Simulation summary

crystal & case & theory & remark & result \\
\hline
bare (0001) face of ruthenium & reaction CoCp(CO)2 → Co(C5H5)(CO)* + CO* (CoCp(CO)2 = dicarbonyl(cyclopentadienyl)cobalt) at a full inhibitor layer of bis(dimethylamino)dimethylsilane (bound by SiMe2(NMe2)2 → SiC6H17N2* + ½ H2; 1.9 per nm²), less one molecule per cell,, 1.57 nm² supercell, gas pressure 10 Pa & transition-state theory on optB88-vdW//r2SCAN+rVV10 & not checked against measurements; from a constrained structure, not a true saddle; the product can fall back, so it assumes a further step that takes 1 s; with estimated vibrations & log10 of the net rate per site in s⁻¹, ignoring competing reactions (150 °C) 4.3; log10 of the net rate per site in s⁻¹, ignoring competing reactions (250 °C) 4.1; log10 of the net rate per site in s⁻¹, ignoring competing reactions (350 °C) 3.8 \\
bare (110) face of tungsten & reaction Mo(cht)(CO)3 → Mo(cht)(CO)2* + CO* (Mo(cht)(CO)3 = tricarbonyl(cycloheptatriene)molybdenum) at a full inhibitor layer of 3-hexyne (bound by hexyne → C6H9* + ½ H2; 3.4 per nm²), less one molecule per cell,, 1.48 nm² supercell, gas pressure 10 Pa & transition-state theory on rev-vdW-DF2//r2SCAN+rVV10 & not checked against measurements; a spectator ligand has slipped on or left its metal; from a constrained structure, not a true saddle; the rate leaves out the wait in a deeper state, so may be far too fast; the top may be a constrained point on the way into the layer; with estimated vibrations & log10 of the net rate per site in s⁻¹, ignoring competing reactions (150 °C) -2.3; log10 of the net rate per site in s⁻¹, ignoring competing reactions (250 °C) -2.8; log10 of the net rate per site in s⁻¹, ignoring competing reactions (350 °C) -3.1 \\
a-HfO2 (6.7 OH/nm²) & reaction [C2H3O2]* + Hf(NEtMe)4 → NEtMe* + [C2H3O2]Hf(NEtMe)3* (Hf(NEtMe)4 = tetrakis(ethylmethylamido)hafnium) at a full inhibitor layer of acetic acid (bound by AcOH + OH* → C2H3O2* + H2O; 6.7 per nm²), less one molecule per cell,, 1.19 nm² supercell, gas pressure 10 Pa & transition-state theory on optB88-vdW//r2SCAN+rVV10 & not checked against measurements; an unconfirmed saddle; crowded by its periodic images; one patch of a glass that a learned potential made; the product can fall back, so it assumes a further step that takes 1 s; with estimated vibrations & log10 of the net rate per site in s⁻¹, ignoring competing reactions (150 °C) -24.2; log10 of the net rate per site in s⁻¹, ignoring competing reactions (250 °C) -23.5; log10 of the net rate per site in s⁻¹, ignoring competing reactions (350 °C) -23.0 \\
bare (111) face of copper & reaction Hf(NO3)4 → HfN4O12* (with its ring open) at a full inhibitor layer of acetylacetone (enol) (bound by Hacac → C5H7O2* + ½ H2; 2.7 per nm²), less one molecule per cell,, 1.48 nm² supercell, gas pressure 10 Pa & transition-state theory on r2SCAN+rVV10 & not checked against measurements; an upper limit; with estimated vibrations & log10 of the net rate per site in s⁻¹, ignoring competing reactions (150 °C) 4.1; log10 of the net rate per site in s⁻¹, ignoring competing reactions (250 °C) 4.0; log10 of the net rate per site in s⁻¹, ignoring competing reactions (350 °C) 4.0 \\
Si(100)-2×1:H, with a single H on every dimer atom & reaction Si-H* + AsH3 → Si-AsH2* + H2, 1.18 nm² supercell, gas pressure 10 Pa & transition-state theory on HSE06-D3(BJ)//r2SCAN+rVV10 & r2SCAN+rVV10 missed its lab check on sticking probabilities; with estimated vibrations & log10 of the net rate per site in s⁻¹, ignoring competing reactions (150 °C) -19.2; log10 of the net rate per site in s⁻¹, ignoring competing reactions (250 °C) -15.2; log10 of the net rate per site in s⁻¹, ignoring competing reactions (350 °C) -12.5; log10 of the net rate per site in s⁻¹, ignoring competing reactions (450 °C) -10.5 \\
amorphous SiO2 with 4.1 OH per nm² & reaction Ru(tmm)(CO)3 → Ru(tmm)(CO)2* + CO (Ru(tmm)(CO)3 = tricarbonyl(trimethylenemethane)ruthenium) at a full inhibitor layer of CF3COOH (bound by CF3COOH + OH* → C2O2F3* + H2O; 3.4 per nm²), 1.45 nm² cell, gas at 10 Pa & transition-state theory on HSE06-D3(BJ)//r2SCAN+rVV10 & not checked against measurements; an unconfirmed saddle; one patch of a glass that a learned potential made; the separated products may be too high; the slab has a lower form; with estimated vibrations & log10 of the net rate per site in s⁻¹, ignoring competing reactions (150 °C) -23.5; log10 of the net rate per site in s⁻¹, ignoring competing reactions (250 °C) -19.4; log10 of the net rate per site in s⁻¹, ignoring competing reactions (350 °C) -16.5 \\
amorphous MoO3 with 4.1 OH per nm² (a model of molybdenum's native oxide) & reaction O-H* + HfCp(OMe)3 → O-Hf(C5H5)(OMe)2* + MeOH (HfCp(OMe)3 = (cyclopentadienyl)trimethoxohafnium), 1.46 nm² cell, gas at 10 Pa & transition-state theory on rev-vdW-DF2//r2SCAN+rVV10 & this method missed its lab check on sticking probabilities; an upper limit; from a constrained structure, not a true saddle; includes a rearrangement of the surface; one patch of a glass that a learned potential made; with estimated vibrations & log10 of the net rate per site in s⁻¹, ignoring competing reactions (150 °C) 3.9; log10 of the net rate per site in s⁻¹, ignoring competing reactions (250 °C) 3.3; log10 of the net rate per site in s⁻¹, ignoring competing reactions (350 °C) 2.0; log10 of the net rate per site in s⁻¹, ignoring competing reactions (450 °C) 1.1 \\
hydroxylated monoclinic ZrO2 (-111) surface with a bridging OH density of 4.5 nm⁻² & reaction O-H* + Hf(MeCp)2Me(OMe) → O-Hf(MeCp)2Me* + MeOH (Hf(MeCp)2Me(OMe) = methoxo(methyl)bis(methylcyclopentadienyl)hafnium), 1.33 nm² supercell, gas pressure 10 Pa & transition-state theory on rev-vdW-DF2//r2SCAN+rVV10 & this method missed its lab check on sticking probabilities; a lower path may exist; includes a rearrangement of the surface & log10 of the net rate per site in s⁻¹, ignoring competing reactions (150 °C) 3.5; log10 of the net rate per site in s⁻¹, ignoring competing reactions (250 °C) 2.1; log10 of the net rate per site in s⁻¹, ignoring competing reactions (350 °C) 1.1; log10 of the net rate per site in s⁻¹, ignoring competing reactions (450 °C) 0.4 \\
bare (110) face of molybdenum & reaction MoCl5 → MoCl4* + Cl* at a full inhibitor layer of pivalic acid (bound by tBuCOOH → C5H9O* + O* + ½ H2; 2.6 per nm²), less one molecule per cell,, 1.54 nm² supercell, gas pressure 10 Pa & transition-state theory on rev-vdW-DF2//r2SCAN+rVV10 & not checked against measurements; an upper limit; its electronic state is in doubt; with estimated vibrations & log10 of the net rate per site in s⁻¹, ignoring competing reactions (250 °C) 4.1; log10 of the net rate per site in s⁻¹, ignoring competing reactions (400 °C) 4.1; log10 of the net rate per site in s⁻¹, ignoring competing reactions (550 °C) 4.0 \\
a-Al2O3 (7.2 OH/nm²) & reaction HfCp(OMe)3 → Hf(C5H5)(OMe)2* + OMe* (HfCp(OMe)3 = (cyclopentadienyl)trimethoxohafnium), 1.11 nm² supercell, gas pressure 10 Pa & transition-state theory on HSE06-D3(BJ)//r2SCAN+rVV10 & r2SCAN+rVV10 missed its lab check on sticking probabilities; a lower path may exist; crowded by its periodic images; one patch of a glass that a learned potential made; the product can fall back, so it assumes a further step that takes 1 s; the slab has a lower form; with estimated vibrations & log10 of the net rate per site in s⁻¹, ignoring competing reactions (150 °C) -3.9; log10 of the net rate per site in s⁻¹, ignoring competing reactions (250 °C) -4.1; log10 of the net rate per site in s⁻¹, ignoring competing reactions (350 °C) -6.4; log10 of the net rate per site in s⁻¹, ignoring competing reactions (450 °C) -8.1 \\
pristine TiN(100) & reaction MoCp2H2 → MoH2(C5H5)* + C5H5* (MoCp2H2 = bis(cyclopentadienyl)dihydridomolybdenum) at a full inhibitor layer of aniline (bound by aniline → C6H6N* + ½ H2; 4.5 per nm²), 1.78 nm² supercell, gas pressure 10 Pa & transition-state theory on optB88-vdW//r2SCAN+rVV10 & not checked against measurements; from a constrained structure, not a true saddle; its electronic state is in doubt; the final products' energy is unknown; the inhibitors move aside, over an unknown barrier; with estimated vibrations & log10 of the net rate per site in s⁻¹, ignoring competing reactions (150 °C) -46.0; log10 of the net rate per site in s⁻¹, ignoring competing reactions (250 °C) -37.4; log10 of the net rate per site in s⁻¹, ignoring competing reactions (350 °C) -31.5 \\
amorphous Ta2O5 with 4.7 OH per nm² & reaction AcOH → OAc* + H* (by O-H scission; AcOH = acetic acid), 1.27 nm² cell, gas at 10 Pa & transition-state theory on r2SCAN+rVV10 & this method missed its lab check on sticking probabilities; one patch of a glass that a learned potential made; the product can fall back, so it assumes a further step that takes 1 s; the slab has a lower form; with estimated vibrations & log10 of the net rate per site in s⁻¹, ignoring competing reactions (150 °C) -4.1; log10 of the net rate per site in s⁻¹, ignoring competing reactions (250 °C) -3.5; log10 of the net rate per site in s⁻¹, ignoring competing reactions (350 °C) -4.6; log10 of the net rate per site in s⁻¹, ignoring competing reactions (450 °C) -5.9 \\
bare (0001) face of cobalt & reaction [C2H3O2]* + Ru(tmm)(CO)3 → [C2H3O2]Ru(tmm)(CO)2* + CO (Ru(tmm)(CO)3 = tricarbonyl(trimethylenemethane)ruthenium) at a full inhibitor layer of acetic acid (bound by AcOH → C2H3O2* + ½ H2; 6.8 per nm²), 1.47 nm² supercell, gas pressure 10 Pa & transition-state theory on r2SCAN+rVV10 & not checked against measurements; from a constrained structure, not a true saddle; the separated products may be too high; with estimated vibrations & log10 of the net rate per site in s⁻¹, ignoring competing reactions (150 °C) -20.2; log10 of the net rate per site in s⁻¹, ignoring competing reactions (250 °C) -16.6; log10 of the net rate per site in s⁻¹, ignoring competing reactions (350 °C) -14.1 \\
amorphous Si3N4 with 4.3 NH2 and 4.3 NH per 100 Å² of surface & reaction N-H* + Ru(tmm)(CO)3 → N-Ru(CO)3(tmm·H)* (Ru(tmm)(CO)3 = tricarbonyl(trimethylenemethane)ruthenium) at a full inhibitor layer of hexafluoroacetylacetone (enol) (bound by Hhfac + NH2* → C5HO2F6* + NH3; 1.7 per nm²), less one molecule per cell,, 1.16 nm² supercell, gas pressure 10 Pa & transition-state theory on r2SCAN+rVV10 & not checked against measurements; its edge-sharing tetrahedra may be unusually reactive; one patch of a glass that a learned potential made; the product can fall back, so it assumes a further step that takes 1 s; the slab has a lower form; with estimated vibrations & log10 of the net rate per site in s⁻¹, ignoring competing reactions (150 °C) -8.9; log10 of the net rate per site in s⁻¹, ignoring competing reactions (250 °C) -9.8; log10 of the net rate per site in s⁻¹, ignoring competing reactions (350 °C) -10.4 \\